Computed values

Compound & Case & Theory & Work function [eV] \\
\hline
tetrataenite (NiFe) & (1 1 0) slab, film thickness 5.2 Å & DFT (PBEsol) & 4.83 \\